{"compound": "substitutional Se on the Mo site in freestanding 2H-MoSe2 monolayer", "method": "r2SCAN+rVV10", "remark": "an unsure charge correction; such values missed their lab check", "E(-1/-2) - E_VBM [eV]": 2.18, "E_CBM - E(-1/-2) [eV]": -0.61, "ε(-1/-2) − E_vac [eV]": -3.40}
{"compound": "MgO", "space_group": "Fm-3m", "system": "Au_i center", "method": "r2SCAN with HSE06 band edges", "remark": "a lower state may be missing; spin-orbit coupling matters here, and is left out; less sure for a partly filled d or f shell; a charge may not be stable; the host's gap may be too narrow", "E(+1/0) - E_VBM [eV]": 5.18, "E_CBM - E(+1/0) [eV]": 1.35, "E(0/-1) - E_VBM [eV]": 5.24, "E_CBM - E(0/-1) [eV]": 1.30}
{"compound": "N-for-O substitution in amorphous In-Zn oxide with 2 In to every 1 Zn", "system": "at an O site originally bonded to Zn at 2.09 Å, In at 2.15 Å, In at 2.17 Å, In at 2.21 Å", "method": "DFT-r2SCAN", "remark": "a learned potential made the glass; not checked against measurements, and a related check on crystals missed; one site in one model; in a larger cell the conduction band may take its electrons", "E(+1/-1) - E_VBM [eV]": 0.64}
{"compound": "c-Si", "system": "nearest-neighbor Se_Si–V_Si pair, net spin 2 μB at charge 0 and 1 μB at charge -1", "method": "HISS", "remark": "the spin is unsure; this method missed its lab check", "E(0/-1) - E_VBM [eV]": 1.37, "E_CBM - E(0/-1) [eV]": 0.05}